a single Bi adatom at an A step (with a square microfacet) of Rh(111) by RPBE -> ΔE(terrace → step foot) -0.757 eV
a single Ir adatom at an A step (with a square microfacet) of Au(111) by DFT-PBEsol (remark: the adatom is metastable, as it's lower once it enters or rearranges the surface) -> ΔE(terrace → step foot) -1.434 eV